DFT results

According to r²SCAN+rVV10, Si–N glass (62 at.% Si and 38 at.% N, 2.305 g/cm3) (remark: a learned potential made the glass) has a vibrational specific heat (harmonic, T = 500 K) of 0.917 kJ/(kg K) and a vibrational specific heat (harmonic, T = 600 K) of 0.965 kJ/(kg K).
At the r2SCAN level, glassy Fe0.77Co0.1B0.13 (remark: a learned potential made the glass) shows a vibrational specific heat (harmonic, T = 500 K) of 0.470 kJ/(kg K) and a vibrational specific heat (harmonic, T = 600 K) of 0.477 kJ/(kg K).
According to r²SCAN+rVV10, hafnium aluminum zirconium oxynitride glass (Al/(Hf+Al+Zr) = 0.15, Zr/(Hf+Al+Zr) = 0.08, N/(N+O) = 0.22) (remark: a learned potential made the glass) has a vibrational specific heat (harmonic, T = 100 K) of 0.118 kJ/(kg K), a vibrational specific heat (harmonic, T = 150 K) of 0.177 kJ/(kg K), a vibrational specific heat (harmonic, T = 200 K) of 0.224 kJ/(kg K), a vibrational specific heat (harmonic, T = 250 K) of 0.261 kJ/(kg K), a vibrational specific heat (harmonic, T = 300 K) of 0.288 kJ/(kg K) and a vibrational specific heat (harmonic, T = 400 K) of 0.323 kJ/(kg K).
According to r²SCAN+rVV10, Si–C–N glass (33 at.% Si, 50 at.% C and 17 at.% N, 2.460 g/cm3) (remark: a learned potential made the glass) has a vibrational specific heat (harmonic, T = 100 K) of 0.181 kJ/(kg K), a vibrational specific heat (harmonic, T = 150 K) of 0.351 kJ/(kg K), a vibrational specific heat (harmonic, T = 200 K) of 0.511 kJ/(kg K), a vibrational specific heat (harmonic, T = 250 K) of 0.651 kJ/(kg K), a vibrational specific heat (harmonic, T = 300 K) of 0.768 kJ/(kg K) and a vibrational specific heat (harmonic, T = 400 K) of 0.946 kJ/(kg K).
At the r²SCAN+rVV10 level, In0.48Ga0.32Sn0.2O1.6 glass (remark: a learned potential made the glass) shows a vibrational specific heat (harmonic, T = 100 K) of 0.172 kJ/(kg K), a vibrational specific heat (harmonic, T = 150 K) of 0.252 kJ/(kg K), a vibrational specific heat (harmonic, T = 200 K) of 0.314 kJ/(kg K), a vibrational specific heat (harmonic, T = 250 K) of 0.360 kJ/(kg K), a vibrational specific heat (harmonic, T = 300 K) of 0.393 kJ/(kg K) and a vibrational specific heat (harmonic, T = 400 K) of 0.436 kJ/(kg K).
At the r2SCAN level, amorphous Co72Hf15Al7Cr6 (remark: a learned potential made the glass) shows a vibrational specific heat (harmonic, T = 100 K) of 0.195 kJ/(kg K), a vibrational specific heat (harmonic, T = 150 K) of 0.255 kJ/(kg K), a vibrational specific heat (harmonic, T = 200 K) of 0.285 kJ/(kg K), a vibrational specific heat (harmonic, T = 250 K) of 0.301 kJ/(kg K), a vibrational specific heat (harmonic, T = 300 K) of 0.311 kJ/(kg K) and a vibrational specific heat (harmonic, T = 400 K) of 0.321 kJ/(kg K).
According to r²SCAN+rVV10, Sn0.69Si0.23In0.08O1.96 glass (remark: a learned potential made the glass) has a vibrational specific heat (harmonic, T = 100 K) of 0.169 kJ/(kg K), a vibrational specific heat (harmonic, T = 150 K) of 0.252 kJ/(kg K), a vibrational specific heat (harmonic, T = 200 K) of 0.319 kJ/(kg K), a vibrational specific heat (harmonic, T = 250 K) of 0.371 kJ/(kg K), a vibrational specific heat (harmonic, T = 300 K) of 0.410 kJ/(kg K) and a vibrational specific heat (harmonic, T = 400 K) of 0.464 kJ/(kg K).
According to r²SCAN+rVV10, amorphous Si22Sb12Se39Te27 (remark: a learned potential made the glass) has a vibrational specific heat (harmonic, T = 100 K) of 0.192 kJ/(kg K), a vibrational specific heat (harmonic, T = 150 K) of 0.227 kJ/(kg K), a vibrational specific heat (harmonic, T = 200 K) of 0.247 kJ/(kg K), a vibrational specific heat (harmonic, T = 250 K) of 0.260 kJ/(kg K), a vibrational specific heat (harmonic, T = 300 K) of 0.268 kJ/(kg K) and a vibrational specific heat (harmonic, T = 400 K) of 0.277 kJ/(kg K).
According to r²SCAN+rVV10, Hf0.48Si0.25Zr0.17Al0.1O1.95 glass (remark: a learned potential made the glass) has a vibrational specific heat (harmonic, T = 100 K) of 0.145 kJ/(kg K), a vibrational specific heat (harmonic, T = 150 K) of 0.220 kJ/(kg K), a vibrational specific heat (harmonic, T = 200 K) of 0.281 kJ/(kg K), a vibrational specific heat (harmonic, T = 250 K) of 0.328 kJ/(kg K), a vibrational specific heat (harmonic, T = 300 K) of 0.365 kJ/(kg K) and a vibrational specific heat (harmonic, T = 400 K) of 0.414 kJ/(kg K).
At the r²SCAN+rVV10 level, lanthanum aluminum oxynitride glass (Al/(La+Al) = 0.34, N/(N+O) = 0.16) (remark: a learned potential made the glass) shows a vibrational specific heat (harmonic, T = 500 K) of 0.440 kJ/(kg K) and a vibrational specific heat (harmonic, T = 600 K) of 0.453 kJ/(kg K).
At the r2SCAN level, glassy Mo0.46Al0.2B0.34 (remark: a learned potential made the glass) shows a vibrational specific heat (harmonic, T = 100 K) of 0.170 kJ/(kg K), a vibrational specific heat (harmonic, T = 150 K) of 0.252 kJ/(kg K), a vibrational specific heat (harmonic, T = 200 K) of 0.308 kJ/(kg K), a vibrational specific heat (harmonic, T = 250 K) of 0.348 kJ/(kg K), a vibrational specific heat (harmonic, T = 300 K) of 0.375 kJ/(kg K) and a vibrational specific heat (harmonic, T = 400 K) of 0.409 kJ/(kg K).
At the r²SCAN+rVV10 level, Hf0.7Ba0.3O1.7 glass (remark: a learned potential made the glass) shows a vibrational specific heat (harmonic, T = 500 K) of 0.317 kJ/(kg K) and a vibrational specific heat (harmonic, T = 600 K) of 0.326 kJ/(kg K).